Calculated properties

CHGNet 0.3.0+D3(BJ) (machine-learned potential) run on CuGaI4 (copper gallium iodide) (I-4), under an applied pressure of 0.5 GPa (remark: without LO-TO splitting) finished: highest zone-center phonon frequency = 166 cm-1